First-principles data

Crystal  System  Functional  Remark  Activation barrier from the separately adsorbed reactants [eV]
the reaction HfNCl3* + H* → HfNCl2* + HCl* on Hf/N-terminated HfN(100)  -  rev-vdW-DF2  this method missed its lab check; freeing the products takes more than this barrier; a much lower path may exist; the path's real top is probably higher; only an estimate, as no saddle converged; a reactant or product has no intact minimum  2.68
MoF6* + B* → MoF5* + BF* on Mo(321) (16.2 B/nm² precoverage)  1.11 nm² cell  RPBE//rev-vdW-DF2  the search may have missed a lower arrangement of the layer  1.17
reaction Rh(EtCp)(chd)* + O* → Rh(chd)* + cyclo[C(CH2CH3)(O)CHCHCHCH]* on Rh(111) precovered with 7.6 O per nm²  1.57 nm² cell, chd: 1,3-cyclohexadiene  optB88-vdW//rev-vdW-DF2  the same calculation in rev-vdW-DF2 missed its lab check on clean surfaces' barriers; the layer rearranges into a lower form than its reference; includes a transfer of charge that depends on the cell, and is probably overstated; the layer has a lower arrangement that the search missed; the layer rearranges into a higher form than its reference, and a lower one may exist; the search may have missed a lower arrangement of the layer; the path may rise further; only an estimate, as no saddle converged  1.72
the reaction Ir(EtCp)(chd)* + O* → Ir(chd)* + cyclo[C(CH2CH3)(O)CHCHCHCH]* on Ir(111) precovered with 5.0 O per nm²  1.61 nm² cell, chd: 1,3-cyclohexadiene  r2SCAN+rVV10//rev-vdW-DF2  the same calculation in rev-vdW-DF2 missed its lab check on clean surfaces' barriers; an adsorbed state may be short-lived; the path may rise further; only an estimate, as no saddle converged  1.08
Cl abstraction by adsorbed Al(N(CH3)2)2 from CuCl* to form Al(N(CH3)2)2Cl* and Cu* over θ phase CuAl2(101) terminated by Al and Cu  -  r2SCAN+rVV10//rev-vdW-DF2  the same calculation in rev-vdW-DF2 missed its lab check  0.23
RuF5* + H* → RuF4* + HF* on Ru(0001) (11.8 H/nm² precoverage)  1.02 nm² cell  RPBE//rev-vdW-DF2  only an estimate, as no saddle converged  1.75
the reaction Ta(CH3O)5(NH2)* + H* → Ta(CH3O)4(NH2)* + CH3OH* on N-terminated ε-TaN(10-11)  -  rev-vdW-DF2  this method missed its lab check  1.98
acac(ads) + CH3CH2OH(ads) → Hacac(ads) + CH3CH2O(ads) on Pt(111)  Hacac: acetylacetone (enol), acac: acetylacetonate  rev-vdW-DF2  this method missed its lab check  0.19
the reaction Si3H8* + Cl* → SiH3SiH2SiH2* + HCl* on Si-terminated Mo3Si(110) precovered with 8.9 Cl per nm²  1.35 nm² cell  r2SCAN+rVV10//rev-vdW-DF2  the same calculation in rev-vdW-DF2 missed its lab check on clean surfaces' barriers; the layer rearranges into a higher form than its reference, and a lower one may exist; the barrier may be too high, as the path starts above the reactants' lowest state  3.61
the reaction TiF2* + H* → TiF* + HF* on Si/Ti-terminated C54-TiSi2(131) (axes a < b < c)  -  optB88-vdW//rev-vdW-DF2  the same calculation in rev-vdW-DF2 missed its lab check  2.75
reaction between adsorbed Al(CH3CH(CH2)CH3)3F and adsorbed RuF4 that produces adsorbed Al(CH3CH(CH2)CH3)2F and adsorbed Ru(CH3CH(CH2)CH3)F4 on RuAl(110) terminated by aluminum and ruthenium  -  rev-vdW-DF2  this method missed its lab check; the barrier may be too low, as DFT didn't follow the whole path  0.96
reaction ZrCp2Cl* + Al(CH3)3Cl* → Zr(CH3)Cp2Cl* + Al(CH3)2Cl* on Al-terminated D023-ZrAl3(110)  -  RPBE//rev-vdW-DF2  a lower minimum lies just before the saddle; only an estimate, as no saddle converged  1.09
reaction MoH2Cp2* + H* → MoHCp2* + H2* on Mo/N-terminated β-Mo2N(001)  -  RPBE//rev-vdW-DF2  an adsorbate's ring lies on the surface, and has nearly left its metal; only an estimate, as no saddle converged  2.24
NH3* + F* → NH2* + HF* on the Si-terminated (021) surface of ZrSi2, indexed with axes c < a < b  -  r2SCAN+rVV10//rev-vdW-DF2  the same calculation in rev-vdW-DF2 missed its lab check  1.04
*MoI4 + *H → *MoI3 + *HI on MoSi2(10-11) (hexagonal, Si-terminated)  -  optB88-vdW//rev-vdW-DF2  the same calculation in rev-vdW-DF2 missed its lab check; the surface itself rearranges; the path's real top is probably higher; only an estimate, as no saddle converged; further bonds break past the saddle  1.07
reaction MoOCl4* + SiI3* → MoOCl3* + SiClI3* on the Si-terminated Mo5Si3(110) surface  -  rev-vdW-DF2  this method missed its lab check; a much lower path may exist; the path's real top is probably higher; only an estimate, as no saddle converged  2.79